Simulation summary

[GW (G0W0 from HSE06)] monoclinic ordered Ag2Si0.5Ge0.5S3 (Cm): onset energy of strong light absorption (abs. coeff. 10/μm) = 3.127 eV, reflectivity at 589 nm = 19.52 %, n(589 nm) = 2.583, extinction coefficient k at 589 nm = 0.000, n(193 nm) = 2.575, extinction coefficient k at 193 nm = 1.284
[DFT-HSE06] trigonal ScInW2O8 (P-3m1): onset energy of strong light absorption (abs. coeff. 10/μm) = 5.469 eV, reflectivity at 589 nm = 9.061 %, n(589 nm) = 1.861, extinction coefficient k at 589 nm = 0.000, n(193 nm) = 2.417, extinction coefficient k at 193 nm = 0.553
[DFT-HSE06] Al6AsN5 (P31m): onset energy of strong light absorption (abs. coeff. 10/μm) = 4.978 eV, reflectivity at 589 nm = 15.87 %, n(589 nm) = 2.324, extinction coefficient k at 589 nm = 0.000, n(193 nm) = 2.502, extinction coefficient k at 193 nm = 1.323
[DFT-PBEsol] triclinic ordered FeSi0.5Ge3.5As1.5P2.5 (P1): onset energy of strong light absorption (abs. coeff. 10/μm) = 1.422 eV, reflectivity at 589 nm = 51.61 %, n(589 nm) = 5.467, extinction coefficient k at 589 nm = 1.835, n(193 nm) = 1.099, extinction coefficient k at 193 nm = 2.856
[DFT-PBEsol] Ca3TeC3 (P-6m2): onset energy of strong light absorption (abs. coeff. 10/μm) = 1.891 eV, reflectivity at 589 nm = 33.62 %, n(589 nm) = 3.276, extinction coefficient k at 589 nm = 1.207, n(193 nm) = 1.915, extinction coefficient k at 193 nm = 1.640
[HSE06+D3(BJ)] monoclinic HfTi2S6 (C2/m): onset energy of strong light absorption (abs. coeff. 10/μm) = 1.734 eV, reflectivity at 589 nm = 38.71 %, n(589 nm) = 4.032, extinction coefficient k at 589 nm = 0.997, n(193 nm) = 1.873, extinction coefficient k at 193 nm = 1.662
[DFT-HSE06] monoclinic Cu2HfSe3 (P2_1/m): onset energy of strong light absorption (abs. coeff. 10/μm) = 2.376 eV, reflectivity at 589 nm = 31.89 %, n(589 nm) = 3.559, extinction coefficient k at 589 nm = 0.339, n(193 nm) = 2.146, extinction coefficient k at 193 nm = 1.447
[DFT-r2SCAN] monoclinic BaSrGeAs2 (P2_1): onset energy of strong light absorption (abs. coeff. 10/μm) = 1.400 eV, reflectivity at 589 nm = 36.92 %, n(589 nm) = 3.620, extinction coefficient k at 589 nm = 1.270, n(193 nm) = 1.420, extinction coefficient k at 193 nm = 1.954
[DFT-HSE06] BeAg2SiTe4 (I-4): onset energy of strong light absorption (abs. coeff. 10/μm) = 2.480 eV, reflectivity at 589 nm = 28.09 %, n(589 nm) = 3.255, extinction coefficient k at 589 nm = 0.029, n(193 nm) = 1.981, extinction coefficient k at 193 nm = 2.129
[r2SCAN0] Al3GaC3 (Pm): onset energy of strong light absorption (abs. coeff. 10/μm) = 4.930 eV, reflectivity at 589 nm = 20.21 %, n(589 nm) = 2.634, extinction coefficient k at 589 nm = 0.000, n(193 nm) = 3.927, extinction coefficient k at 193 nm = 1.798
[DFT-r2SCAN] SrHfO3 (P4/mbm): onset energy of strong light absorption (abs. coeff. 10/μm) = 5.221 eV, reflectivity at 589 nm = 11.78 %, n(589 nm) = 2.045, extinction coefficient k at 589 nm = 0.000, n(193 nm) = 2.610, extinction coefficient k at 193 nm = 0.697
[DFT-HSE06] orthorhombic FeRuAl6 (Pmn2_1): onset energy of strong light absorption (abs. coeff. 10/μm) = 1.497 eV, reflectivity at 589 nm = 43.69 %, n(589 nm) = 4.555, extinction coefficient k at 193 nm = 2.636
[DFT-r2SCAN] cubic LiTiRhPb (F-43m): onset energy of strong light absorption (abs. coeff. 10/μm) = 1.505 eV, reflectivity at 589 nm = 57.64 %, n(589 nm) = 4.902, extinction coefficient k at 589 nm = 3.384, n(193 nm) = 1.403, extinction coefficient k at 193 nm = 2.052
[DFT-HSE06] triclinic La3LuW6O24 (P1): onset energy of strong light absorption (abs. coeff. 10/μm) = 5.512 eV, reflectivity at 589 nm = 11.71 %, n(589 nm) = 2.040, extinction coefficient k at 589 nm = 0.000, n(193 nm) = 2.724, extinction coefficient k at 193 nm = 0.923
[DFT-HSE06] Cu2CdGeSe2S2 (Fmm2): onset energy of strong light absorption (abs. coeff. 10/μm) = 2.212 eV, reflectivity at 589 nm = 27.90 %, n(589 nm) = 3.192, extinction coefficient k at 589 nm = 0.368, n(193 nm) = 2.443, extinction coefficient k at 193 nm = 1.776
[DFT-r2SCAN] rhombohedral Ag3TeS3F (R3m): onset energy of strong light absorption (abs. coeff. 10/μm) = 2.074 eV, reflectivity at 589 nm = 30.18 %, n(589 nm) = 3.334, extinction coefficient k at 589 nm = 0.564, n(193 nm) = 1.719, extinction coefficient k at 193 nm = 1.005
[HSEsol] InGaO3 (P61): onset energy of strong light absorption (abs. coeff. 10/μm) = 4.482 eV, reflectivity at 589 nm = 7.716 %, n(589 nm) = 1.769, extinction coefficient k at 589 nm = 0.000, n(193 nm) = 1.813, extinction coefficient k at 193 nm = 0.493
[DFT (LDA)] cubic Ca6Si2NF (Fm-3m): onset energy of strong light absorption (abs. coeff. 10/μm) = 0.874 eV, reflectivity at 589 nm = 42.03 %, n(589 nm) = 3.542, extinction coefficient k at 589 nm = 1.952, n(193 nm) = 0.777, extinction coefficient k at 193 nm = 1.273
[DFT-HSE06] rhombohedral ordered Lu2Sn1.5Ge0.5O7 (R-3m): onset energy of strong light absorption (abs. coeff. 10/μm) = 6.037 eV, reflectivity at 589 nm = 10.46 %, n(589 nm) = 1.956, extinction coefficient k at 589 nm = 0.000, n(193 nm) = 2.424, extinction coefficient k at 193 nm = 0.244
[N12] orthorhombic YGa2AlN4 (Pmm2): onset energy of strong light absorption (abs. coeff. 10/μm) = 3.203 eV, reflectivity at 589 nm = 21.97 %, n(589 nm) = 2.765, extinction coefficient k at 589 nm = 0.004, n(193 nm) = 2.055, extinction coefficient k at 193 nm = 1.769
[DFT-PBEsol] triclinic ordered ZnAl0.25In0.75NO (P1): onset energy of strong light absorption (abs. coeff. 10/μm) = 2.289 eV, reflectivity at 589 nm = 18.46 %, n(589 nm) = 2.421, extinction coefficient k at 589 nm = 0.416, n(193 nm) = 2.069, extinction coefficient k at 193 nm = 1.095
[DFT-HSE06] rhombohedral Y3ScO6 (R-3): onset energy of strong light absorption (abs. coeff. 10/μm) = 6.582 eV, reflectivity at 589 nm = 9.980 %, n(589 nm) = 1.924, extinction coefficient k at 589 nm = 0.000, n(193 nm) = 2.577, extinction coefficient k at 193 nm = 0.049
[DFT-r2SCAN] monoclinic Ca2Sb2O2Se3 (C2/m): onset energy of strong light absorption (abs. coeff. 10/μm) = 1.519 eV, reflectivity at 589 nm = 44.58 %, n(589 nm) = 4.081, extinction coefficient k at 589 nm = 1.907, n(193 nm) = 1.831, extinction coefficient k at 193 nm = 1.592
[M11] trigonal ordered Rb0.5Na2.5As (P3m1): onset energy of strong light absorption (abs. coeff. 10/μm) = 5.059 eV, reflectivity at 589 nm = 10.72 %, n(589 nm) = 1.973, extinction coefficient k at 589 nm = 0.000, n(193 nm) = 2.916, extinction coefficient k at 193 nm = 0.733
[DFT-PBEsol] orthorhombic Sn2Pb2GeSTe4 (Imm2): onset energy of strong light absorption (abs. coeff. 10/μm) = 0.849 eV, reflectivity at 589 nm = 67.97 %, n(589 nm) = 4.007, extinction coefficient k at 589 nm = 4.998, n(193 nm) = 1.164, extinction coefficient k at 193 nm = 1.880
[DFT-PBEsol] monoclinic MgZn2Se2Te (Cm): onset energy of strong light absorption (abs. coeff. 10/μm) = 2.795 eV, reflectivity at 589 nm = 25.18 %, n(589 nm) = 3.001, extinction coefficient k at 589 nm = 0.195, n(193 nm) = 1.953, extinction coefficient k at 193 nm = 2.132
[r2SCAN+rVV10] Ag2HgSiS4 (Pmn21): onset energy of strong light absorption (abs. coeff. 10/μm) = 2.456 eV, reflectivity at 589 nm = 24.14 %, n(589 nm) = 2.911, extinction coefficient k at 589 nm = 0.232, n(193 nm) = 2.156, extinction coefficient k at 193 nm = 1.548
[DFT-HSE06] monoclinic Se4TeO (C2) (remark: doubtful): onset energy of strong light absorption (abs. coeff. 10/μm) = 2.042 eV, n(589 nm) = 4.616
[DFT-PBEsol] tetragonal FrCuF3 (I4/mcm), Ga-for-Cu substitution, on 1 of 6 sublattice sites: onset energy of strong light absorption (abs. coeff. 10/μm) = 0.337 eV, reflectivity at 589 nm = 2.164 %, n(589 nm) = 1.345, extinction coefficient k at 589 nm = 0.001, n(193 nm) = 1.826, extinction coefficient k at 193 nm = 0.291
[r2SCAN50] Cd2Hg2Mg5ZnSe10 (Pm): onset energy of strong light absorption (abs. coeff. 10/μm) = 4.330 eV, reflectivity at 589 nm = 14.15 %, n(589 nm) = 2.206, n(193 nm) = 2.659, extinction coefficient k at 193 nm = 1.105
[DFT-r2SCAN] wurtzite GaN (P63mc): onset energy of strong light absorption (abs. coeff. 10/μm) = 3.877 eV, reflectivity at 589 nm = 17.40 %, n(589 nm) = 2.431, extinction coefficient k at 589 nm = 0.001, n(193 nm) = 2.759 [observed: refractive index 2.33 (wurtzite, visible range)]
[DFT-PBEsol] rhombohedral AgBS2 (R3c), K-for-Ag substitution, on 1 of 6 sublattice sites: onset energy of strong light absorption (abs. coeff. 10/μm) = 2.212 eV, reflectivity at 589 nm = 26.23 %, n(589 nm) = 3.067, extinction coefficient k at 589 nm = 0.299, n(193 nm) = 2.132, extinction coefficient k at 193 nm = 1.262